Q: What does r²SCAN give for interstitial S at the 52.2° Σ75 asymmetric GB in bcc Mo with (3 -4 0)/(2 -11 10) planes (rank 1 among 93 sites, lowest MLIP energy first, solute density 0.67 nm⁻²)?
A: The shortest S–Mo interatomic distance is 2.33 Å, the QTAIM (Bader) atomic charge of the S solute is -1.17 e and the Voronoi cell volume of the S solute is 14.2 Å3.

Task: estimate the r2SCAN+rVV10 on rescaled r2SCAN geometries result for the point defect He_i in TaN (P-6m2, no. 187) (lowest-energy site, He coordinated by 3 N and 6 Ta, relative to He gas) (remark: not checked against measurements).
Answer: dissolution energy neglecting zero-point vibrations 5.12 eV and solution energy E_sol with r²SCAN ZPE 5.29 eV